First-principles data

| Formula | Theory | Remark | Result |
|---|---|---|---|
| anti-ThCr2Si2-type La2BiO2 (101)/monoclinic Nb2O5 (001) interface | r2SCAN+rVV10 with HSE06 band edges | this method failed a lab check: a barrier's change between two metals on one substrate | electron barrier 0.27 eV; hole barrier 3.84 eV |
| InxAl1−xP (x = 0.75)–InAs1−xPx (x = 0.125) heterointerface, coherently strained to (001)-oriented InP | HSE06+SOC | - | electron barrier from the first layer into the second -0.741 eV; hole barrier from the first layer into the second -0.571 eV; computed first layer's gap 1.759 eV; computed second layer's gap 0.447 eV |
| Ba (110)/Nb2O5 (111) stack | r2SCAN+rVV10 with HSE06 band edges | - | electron barrier 0.27 eV |
| I-42d AgInS2(103) on I-42d AgInSe2(103), fit 3 | r2SCAN+rVV10 with dielectric-dependent hybrid r2SCAN band edges | not checked against measurements | valence offset (film less substrate) -0.39 eV; conduction offset (film less substrate) 0.33 eV |
| oP10-CrB4 (101)/orthorhombic BaI2 (100) interface | r2SCAN+rVV10 with HSE06 band edges | this method failed a lab check: a barrier's change between two metals on one substrate | electron barrier 1.84 eV; hole barrier 2.06 eV |
| P4/mbm Hf3Si2(100) on R-3m Ba2NF(10-14) | r2SCAN+rVV10 | - | shortest distance across 1.99 Å; interface dipole 2.30 eV |
| Rh (111)/tetragonal zirconia-structured HfO2 (101) stack | r2SCAN+rVV10 | this method failed a lab check: a work of adhesion's change between two substrates | work of separation 1.54 J/m²; work of adhesion (at most twice the metal's surface energy) 1.54 J/m²; contact angle 115 degrees |
| cubic HfRu (110)/orthorhombic YBO3 (100) interface | r2SCAN+rVV10 with HSE06 band edges | this method failed a lab check: a barrier's change between two metals on one substrate | electron barrier 2.15 eV; hole barrier 4.96 eV |
| PtSeTe on WSeS | r2SCAN+rVV10 with HSE06 band edges | this method failed a lab check: barrier for holes | hole barrier from the lower sheet into the upper -0.987 eV |
| crystalline Ir3Hf on amorphous Al2O3 with 2 O/nm² between them | r2SCAN with HSE06 band edges | a learned potential made the glass; doubtful | hole barrier 3.502 eV |
| tetragonal Nb4O5 (100) grown on tetragonal AgAlS2 (110) | r2SCAN+rVV10 | - | shortest distance across 1.78 Å; interface dipole -0.86 eV |
| rhombohedral PdCoO2 (01-12) grown on orthorhombic Sr2Ta2O7 (010) | r2SCAN+rVV10 | - | shortest distance across 1.95 Å; interface dipole 1.91 eV |
| crystalline Zr3VN4/a-Al2O3 | r2SCAN with HSE06 band edges | a learned potential made the glass; doubtful | hole barrier 5.002 eV |
| Ho/AlGaSb2 (001) Schottky junction | r2SCAN with HSE06 band edges | this method failed a lab check: a barrier's change between two contacts on one III–V crystal; this method failed a lab check: a barrier's change between two nitrides or other such compounds on Si or Ge; 4f levels left out | electron barrier 0.11 eV; hole barrier 0.74 eV |
| crystalline MoAlN2/a-HfSiO4, interfacial oxygen 2 nm⁻² | r2SCAN with HSE06 band edges | a learned potential made the glass; doubtful | hole barrier 4.161 eV |
| single-layer phosphorene contacted by HfSiS | r2SCAN+rVV10 | - | unrelaxed work of separation 0.306 J/m²; spacing 3.345 Å; work function of the contact 4.747 eV; change of vacuum level on adding the sheet -0.020 eV |